vdW-DF3-opt2 predicts that the Sc<sub>4</sub>GaC<sub>2</sub>Sb (11-20) surface in P-6m2, hexagonal (8.3 Å film) has a DOS near E<sub>F</sub> (about ±0.2 eV) of 0.415 states/eV per atom. DFT (PBEsol) predicts that the Cu<sub>2</sub>CdSiS<sub>4</sub> (100) surface in I-42m, tetragonal (5.4 Å film) has an electron affinity of 4.62 eV. r2SCAN+D3(BJ) gives a 2D form of NbMoS<sub>2</sub>Se<sub>2</sub> in C2/m, monoclinic (1 layer) (remark: doubtful) an E<sub>vac</sub> − E<sub>F</sub> of 5.82 eV. BLYP gives a Sb<sub>P</sub> center in Sr<sub>4</sub>PSe<sub>2</sub> in P2<sub>1</sub>/m, monoclinic (1 in 4) (remark: doubtful: it includes the strain energy of another functional's geometry) a ΔE<sub>sub</sub> of -0.16 eV. BEEF-vdW gives a Cd<sub>Au</sub> center in Pd<sub>2</sub>AuGa<sub>2</sub> in P4/mbm, tetragonal (1 in 6) (remark: doubtful) a DOS near E<sub>F</sub> (about ±0.4 eV) of 0.274 states/eV per atom. r2SCAN+SOC predicts that an Ag<sub>Cu</sub> center in PtPd<sub>6</sub>Cu in P4/mmm, tetragonal (1 in 4) (remark: doubtful: it includes the strain energy of another functional's geometry) has a ΔE<sub>sub</sub> of 0.22 eV. DFT (PBEsol) gives the V<sub>3</sub>B<sub>4</sub> (010) surface in Immm, orthorhombic (7.5 Å film) an E<sub>vac</sub> − E<sub>F</sub> of 4.66 eV. r2SCAN meta-GGA gives ZrCuGa in P-6m2, hexagonal a DOS near E<sub>F</sub> (about ±0.4 eV) of 0.398 states/eV per atom. SCAN+rVV10 gives TiTeSe<sub>2</sub> in Pm, monoclinic a calculated bandgap of 0.00 eV. DFT (PBEsol) predicts that Mg<sub>2</sub>Rh<sub>4</sub>AlSi in P4/mmm, tetragonal (remark: doubtful) has a ΔE<sub>mix</sub> vs. Fm-3m MgRh<sub>2</sub>Si and Fm-3m MgRh<sub>2</sub>Al of -35.90 meV/atom. AM05 predicts that a neutral Va<sub>Yb</sub> center in YbMgGe in Pnma, orthorhombic (24-atom cell) has a DOS near E<sub>F</sub> (about ±0.4 eV) of 0.371 states/eV per atom. HSE06 hybrid DFT gives the VSn<sub>2</sub> (0001) surface in P6<sub>2</sub>22, hexagonal (9.7 Å film) (remark: doubtful: it includes the strain energy of another functional's geometry) a surface energy per unit area of 0.40 J/m^2. HSE06 hybrid DFT predicts that a neutral S<sub>Te</sub> center (next to 2 Mo and 1 W) in a sheet of ordered W<sub>0.5</sub>Mo<sub>0.5</sub>STe (36-atom cell, from the pure elements) has a defect formation energy of -1.35 eV. HSEsol predicts that the SrMg<sub>3</sub>SnN<sub>4</sub> (010) surface in Cm, monoclinic (6.9 Å film) has an electron affinity of 3.49 eV. HSEsol predicts that the Ag<sub>8</sub>Zn<sub>2</sub>Ga (001) surface in C2/m, monoclinic (12.2 Å film) has an E<sub>vac</sub> − E<sub>F</sub> of 4.14 eV. HSE06 hybrid DFT predicts that Ir<sub>4</sub>CoAl<sub>5</sub> in P4/mmm, tetragonal has a net magnetization of 0.09 Bohr magnetons per atom. DFT-LDA predicts that a neutral Nb<sub>i</sub> center in InNbO<sub>4</sub> in Pnc2, orthorhombic (24-atom cell, from the pure elements) (remark: doubtful: it includes the strain energy of another functional's geometry) has a defect formation energy of 1.82 eV. r2SCAN meta-GGA gives Na3AgAl2B2S8 in C2 a photon energy at which the absorption coefficient reaches 10 μm⁻¹ of 4.250 eV, an optical reflectivity at a wavelength of 589 nm of 16.14 %, a refractive index at 589 nm of 2.343, an absorption index k at 589 nm of 0.000, a refractive index at 193 nm of 2.617 and an absorption index k at 193 nm of 1.629. HSE06 hybrid DFT gives a Sr<sub>K</sub> center in CsKSb<sub>3</sub> in Fmmm, orthorhombic (1 in 6) a calculated energy of the lowest unoccupied state relative to the highest occupied state of 0.000 eV. optB88-vdW predicts that a Ga<sub>Al</sub> center in TiAlN<sub>2</sub> in I-42d, tetragonal (1 in 8) has a DOS near E<sub>F</sub> (about ±0.4 eV) of 0.569 states/eV per atom. r2SCAN meta-GGA gives a neutral Ti<sub>La</sub> center in NaLaTi<sub>2</sub>O<sub>6</sub> in R3, rhombohedral (40-atom cell) a net spin magnetic moment per cell of 1 μB and a largest on-site spin moment of 0.540 μB. MACE-MPA-0 (machine-learned potential) predicts that a Zn<sub>In</sub> center (site 1 of 2) in TaPt<sub>12</sub>In<sub>3</sub> in P4/mmm, tetragonal (1 in 6) has a ΔE<sub>sub</sub> of 0.30 eV. r2SCAN meta-GGA gives a neutral Va<sub>Cl</sub> center (6-fold site) in Rb<sub>2</sub>NaIrCl<sub>6</sub> in I4/m, tetragonal (30-atom cell) a net spin magnetic moment per cell of 1 μB and a largest on-site spin moment of 0.525 μB. r2SCAN meta-GGA predicts that the Sc<sub>4</sub>SiTe<sub>3</sub> (100) surface in I4/mmm, tetragonal (14.2 Å film) has a mean distance to the closest neighbouring atom of 2.757 Å, a geometric slab thickness excluding atomic radii of 12.06 Å and a minimum nearest-neighbour distance of 2.585 Å. r2SCAN meta-GGA gives an I<sub>S</sub> center (site 2 of 4) in ordered Mg<sub>0.125</sub>Zn<sub>0.875</sub>S<sub>0.5</sub>Se<sub>0.5</sub> in Cm, monoclinic (1 in 8) (remark: doubtful: the cell may not be fully relaxed) an a-axis lattice constant of 14.72 Å, a unit cell dimension b of 3.992 Å, a unit-cell parameter c of 13.83 Å, an average distance from the dopant site to its 4 nearest neighbors of 2.823 Å and a ΔV/V (per-atom volumes) of 4.245 %. TM gives a neutral O<sub>i</sub> center in VTiTaC<sub>3</sub> in P3m1, trigonal (24-atom cell) a DOS near E<sub>F</sub> (about ±0.4 eV) of 0.315 states/eV per atom. r2SCAN meta-GGA gives the SrPd<sub>2</sub>GaSi (100) surface in P4/nmm, tetragonal (4.3 Å film) a mean distance to the closest neighbouring atom of 2.526 Å, a geometric slab thickness excluding atomic radii of 2.373 Å and a minimum nearest-neighbour distance of 2.376 Å. DFT (PBEsol) gives the Cd<sub>2</sub>HgO<sub>3</sub> (11-20) surface in R-3m, rhombohedral (5.1 Å film) an ionization potential of 5.15 eV. r2SCAN meta-GGA gives a Cd<sub>W</sub> center in D019 WIr<sub>3</sub> (1 in 6) a ΔE<sub>sub</sub> of 1.54 eV. WC predicts that Ni<sub>3</sub>Al in Pmmn, orthorhombic has a DOS near E<sub>F</sub> (about ±0.2 eV) of 1.231 states/eV per atom. MS-B86bl gives Tm2Pd2In in P4/mbm a net magnetization of 0.64 Bohr magnetons per atom. HSE06 hybrid DFT predicts that Cs<sub>4</sub>RhO<sub>4</sub> in I4/m, tetragonal (remark: not the ground state) has an a-axis lattice constant of 8.779 Å, a unit-cell parameter c of 5.911 Å, a crystal density of 5.093 g cm⁻³, a mean distance to the closest neighbouring atom of 2.306 Å and a minimum nearest-neighbour distance of 1.903 Å.